Task: estimate the r2SCAN result for Hf3Zn4Ga2 intermetallic (C2/m, monoclinic).
Answer: shortest Zn–Zn distance 2.42 Å, NN Zn–Ga separation 2.47 Å and NN Hf–Zn separation 2.89 Å

Task: estimate the r2SCAN result for GdMnON (P4/nmm).
Answer: NN Mn–N separation 1.98 Å and NN Gd–O separation 2.26 Å